Simulation summary

DFT-PBEsol run on Σ17(410)[001] symmetric tilt grain boundary of fcc gold (remark: the same calculation in r2SCAN missed its lab check) finished: specific grain boundary energy = 0.566 J m⁻²
RPBE run on the Σ53 (6-41)[11-2] symmetric tilt grain boundary in fcc Ir (remark: the same calculation in r2SCAN missed its lab check) finished: specific grain boundary energy = 1.661 J m⁻²
DFT-PBEsol run on Σ3 (112)[1-10] symmetric tilt grain boundary in rock-salt TiN (remark: not checked against measurements) finished: specific grain boundary energy = 2.460 J m⁻²
RPBE run on Zr (hcp) bicrystal with a (22-45) symmetric tilt boundary, rotation axis [1-100] (remark: the same calculation in r2SCAN missed its lab check; may depend on the cell's size; the boundary is a wide layer) finished: specific grain boundary energy = 0.612 J m⁻²
DFT-PBEsol run on Os (hcp) bicrystal with a (30-34) symmetric tilt boundary, rotation axis [1-210] (remark: the same calculation in r2SCAN missed its lab check) finished: specific grain boundary energy = 2.426 J m⁻²
DFT-PBEsol run on the Σ3 (44-5)/(-2-27)[1-10] asymmetric tilt grain boundary in bcc Mo (remark: the same calculation in r2SCAN missed its lab check) finished: specific grain boundary energy = 0.897 J m⁻²
RPBE run on (31-42) twin interface in WC with the WC-type structure (remark: not checked against measurements) finished: specific grain boundary energy = 3.540 J m⁻²
DFT-r2SCAN run on Σ29 (730)[001] symmetric tilt grain boundary in fcc Cu (remark: this method missed its lab check) finished: interfacial energy of the grain boundary = 1.08 J m⁻², excess volume per unit area = 0.34 Å
RPBE run on asymmetric 71° grain boundary (0 -1 1)/(2 -3 1) in δ-Ni2Si (remark: not checked against measurements) finished: interfacial energy of the grain boundary = 0.52 J m⁻²
DFT-r2SCAN run on the Σ11 (332)[1-10] symmetric tilt grain boundary in bcc Ta (remark: this method missed its lab check) finished: interfacial energy of the grain boundary = 1.245 J m⁻², excess volume per unit area = 0.10 Å
DFT-PBEsol run on the Σ37 (610)[001] symmetric tilt grain boundary in CsCl-type RuAl (remark: not checked against measurements) finished: specific grain boundary energy = 1.426 J m⁻²
RPBE run on Σ5 (310)[001] symmetric tilt grain boundary in θ-CuAl2 (remark: not checked against measurements) finished: specific grain boundary energy = 0.250 J m⁻²
RPBE run on Σ15 (5-12)[11-2] symmetric tilt grain boundary in bcc W (remark: the same calculation in r2SCAN missed its lab check) finished: specific grain boundary energy = 2.504 J m⁻²
DFT-r2SCAN run on the Σ33 (714)[11-2] symmetric tilt grain boundary in diamond-cubic Si (remark: not checked against measurements; may depend on the cell's size) finished: specific grain boundary energy = 0.602 J m⁻², excess volume per unit area = 0.06 Å
DFT-r2SCAN run on Σ9 (114)[1-10] symmetric tilt grain boundary in L12 Al3Sc (remark: not checked against measurements) finished: interfacial energy of the grain boundary = 0.886 J m⁻², excess volume per unit area = 0.43 Å
DFT-r2SCAN run on Σ3 [1-10] (552)/(112) asymmetrical tilt grain boundary in bcc iron (remark: this method missed its lab check; r2SCAN probably overstates its magnetism) finished: specific grain boundary energy = 1.232 J m⁻², excess volume per unit area = 0.24 Å
DFT-r2SCAN run on Σ9 (221)[1-10] symmetric tilt grain boundary in fluorite CoSi2 (remark: not checked against measurements) finished: interfacial energy of the grain boundary = 0.974 J m⁻², excess volume per unit area = 0.09 Å
DFT-PBEsol run on Σ3 [1-10] (774)/(558) asymmetrical tilt grain boundary in bcc niobium (remark: the same calculation in r2SCAN missed its lab check; may depend on the cell's size) finished: specific grain boundary energy = 1.329 J m⁻²
DFT-r2SCAN run on TiB2 (31-41) twin boundary (AlB2 type) (remark: not checked against measurements) finished: interfacial energy of the grain boundary = 3.617 J m⁻², excess volume per unit area = 0.22 Å
DFT-PBEsol run on Ru (hcp) bicrystal with a (30-34) symmetric tilt boundary, rotation axis [1-210] (remark: the same calculation in r2SCAN missed its lab check) finished: specific grain boundary energy = 1.900 J m⁻²
DFT-r2SCAN run on the Σ3 (55-7)/(-1-13)[1-10] asymmetric tilt grain boundary in diamond-cubic Ge (remark: not checked against measurements; a lower structure may exist; may depend on the cell's size) finished: specific grain boundary energy = 0.516 J m⁻², excess volume per unit area = 0.28 Å
DFT-PBEsol run on the Σ3 (110) twist grain boundary in rock-salt HfN (remark: not checked against measurements) finished: specific grain boundary energy = 2.241 J m⁻²
DFT-r2SCAN run on Σ17(530)[001] STGB in fcc Al (remark: this method missed its lab check) finished: interfacial energy of the grain boundary = 0.62 J m⁻², excess volume per unit area = 0.47 Å
RPBE run on the asymmetric 30° grain boundary (-1 -5 7)/(1 -7 5) in C54 TiSi2, with a the shortest axis and c the longest (remark: not checked against measurements) finished: interfacial energy of the grain boundary = 1.31 J m⁻²